DFT results

ordered Cd0.25Hg0.75Se (Pmn2_1), Te-on-Se substitution (site 1 of 3), on 1 of 16 sublattice sites by DFT (PBEsol) -> substitutional energy 0.25 eV
Mg5ZnO6 (magnesium zinc oxide) (R32), H-on-O substitution (site 1 of 3), on 1 of 24 sublattice sites by r2SCAN-L (remark: doubtful: it includes the strain energy of another functional's geometry) -> substitutional energy 6.76 eV
YSc6InN8 (C2/m), C substituting for N (next to 4 Sc and 2 Y), 1 in 16 by r2SCAN+rVV10 -> substitutional energy 4.22 eV
Cs2NpBr6 (cesium neptunium bromide) (Fm-3m), K-on-Cs substitution, on 1 of 8 sublattice sites by r2SCAN meta-GGA (remark: doubtful: the cell isn't fully relaxed) -> substitutional energy 0.56 eV
theta-TaN (P-6m2), B substituting for N, 1 in 18 by r2SCAN+SOC (remark: doubtful: it includes the strain energy of another functional's geometry) -> substitutional energy 3.31 eV
PdPt3S4 (palladium platinum sulfide) (P4_2/m), Se-on-S substitution, on 1 of 16 sublattice sites by DFT-LDA (remark: doubtful: it includes the strain energy of another functional's geometry) -> substitutional energy 0.62 eV
Ge5Si (P31m), Ga-on-Si substitution, on 1 of 6 sublattice sites by DFT (PBEsol) (remark: doubtful) -> substitutional energy -0.05 eV
Ag-Cu-Al compound Ag2CuAl2 (R3m), Ni-on-Cu substitution, on 1 of 7 sublattice sites by r2SCAN+rVV10 -> substitutional energy -0.15 eV
stannite Cu2ZnGeS4, Re-on-Zn substitution, on 1 of 5 sublattice sites by r2SCAN meta-GGA -> substitutional energy 3.78 eV
PdNiGe (palladium nickel germanide) (P4/nmm), Mo-on-Ni substitution, on 1 of 8 sublattice sites by r2SCAN meta-GGA -> substitutional energy 2.35 eV
Ca2Ir5B4 (Fmmm), Ni substituting for Ir (site 3 of 3), 1 in 15 by r2SCAN meta-GGA -> substitutional energy 0.74 eV
KNbO3 (potassium niobium oxide) (Amm2), Sn-on-Nb substitution, on 1 of 8 sublattice sites by DFT-LDA (remark: doubtful: it includes the strain energy of another functional's geometry) -> substitutional energy 6.06 eV